formula & space group & method & remark & net moment [μB per atom] \\
\hline
FeZn intermetallic & No. 123 & r²SCAN & - & 1.26 \\
NaTl₃ intermetallic & No. 139 & r²SCAN & - & 0.00 \\
cesium indium sulfide Cs₄In₂S₅ & No. 2 & r2SCAN+rVV10 & - & 0.00 \\
PtAu intermetallic & No. 123 & r²SCAN & - & 0.00 \\
Zr₂AlC MAX phase & No. 194 & r²SCAN & - & 0.00 \\
nickel palladium silicide Ni₂PdSi & No. 63 & r²SCAN & - & 0.00 \\
lanthanum bismuth selenide La₃BiSe₂ & No. 164 & r²SCAN & - & 0.00 \\
Cu2GeTeSe2 & Imm2 & r²SCAN & - & 0.00 \\
ScCu₄Hg intermetallic & No. 216 & PBEsol & - & 0.00 \\
TlHgO & C2/m & HSE06 & - & 0.00 \\
calcium osmium oxide CaOsO₃ & No. 62 & r²SCAN & the magnetic order is undecided & 0.00 \\
Ag₅Zn₄In intermetallic & No. 123 & r²SCAN & - & 0.00 \\
strontium tungsten nitride SrWN₃ & No. 14 & r²SCAN & - & 0.00 \\
erbium manganese germanide ErMn₆Ge₆ & No. 191 & r²SCAN & 4f moments left out & 0.00 \\
strontium bismuth telluride Sr₂Bi₂Te₅ & No. 164 & r²SCAN & - & 0.00 \\
BeSiSb2 & I-42d & r2SCAN+rVV10 & - & 0.00 \\